DFT results

Compound; Case; Functional; Remark; Result
zirconium at the coincidence-lattice interface of molybdenum (110) with the tantalum-terminated (0001) face of WC-type TaN; one solute atom per 1.05 nm², matched at 15:14 surface cells, rotated by 0.4°, TaN strained by 1.4% and -0.7%; DFT (r2SCAN); "not checked against measurements; an idealized interface, with no sites tried inside the TaN; the host has moments that may be an artifact"; E_seg,FS (solute, bulk Mo substitutional site to TaN fracture surface, negative if bound) -0.29 eV
Hf at the coincidence-site interface formed by joining Mo(110) to Ru(0001); one solute atom per 1.05 nm², matched at 15:16 surface cells, rotated by 24.7°, Ru strained by 3% and 0.9%; DFT (r2SCAN); "not checked against measurements; an idealized interface, with no sites tried inside the Ru"; free-surface segregation energy E_seg (substitutional site in bulk Mo → Ru fracture surface, negative if bound) -0.26 eV